{"compound": "trirutile MgTa₂O₆", "system": "Pt atom occupying a Mg lattice site (Pt_Mg), 1/4 substitution", "method": "hybrid DFT (HSE06)", "lattice parameter a [Å]": 4.743, "cell length c [Å]": 9.261, "average distance from the impurity site to the 6 nearest atoms [Å]": 2.238, "relative change in volume per atom [%]": 1.635}
{"compound": "Zr₂Ta₂Rh", "space_group": "I4/mmm, tetragonal", "method": "MACE-MPA-0 (machine-learned potential)", "G_Hill [GPa]": 47.82, "Young's modulus (Voigt–Reuss–Hill average) [GPa]": 130.6, "single-crystal elastic constant C11 [GPa]": 230.4, "single-crystal elastic constant C12 [GPa]": 137.2, "single-crystal elastic constant C13 [GPa]": 125.0, "single-crystal elastic constant C33 [GPa]": 222.2}
{"compound": "hexagonal Gd2O3", "space_group": "P-3m1", "system": "Mo substituting for Gd, 1 in 12", "method": "RS-DDH", "calculated electronic gap between occupied and empty levels [eV]": 3.750, "M_tot per cell [Bohr magnetons]": 80, "largest local magnetic moment (spin contribution) [Bohr magnetons]": 6.920}
{"compound": "In₄S₃Se₃", "space_group": "C2, monoclinic", "system": "(100) slab, d_slab = 9.8 Å", "method": "DFT (r2SCAN)", "conduction band minimum below the vacuum level [eV]": 4.97}